LaCo11Al2 [I-42m] / DFT-r2SCAN / strain at the best simple match to GaAs(001) that keeps its symmetry: 1.3 %